A Ga atom (bonded to 4 O; 3.50 Å from the defect) at an O vacancy holding one H (charge -1; as H on metal; the missing O was bonded to 2 Ga and 1 Zn; nearest metals Ga at 1.8 Å, Ga at 1.9 Å, Zn at 2.4 Å, Zn at 3.1 Å and Zn at 3.3 Å) in low-density amorphous structure of InGaZnO4 at 5.24 grams per cubic centimetre was studied in LAK on r²SCAN geometries (remark: such values missed their lab check; a learned potential made the glass; metals trap two of the electrons, and in HSE06 such forms are almost never as stable as charge +1), where its ⁷¹Ga quadrupolar coupling constant C_Q equals -8.8 MHz.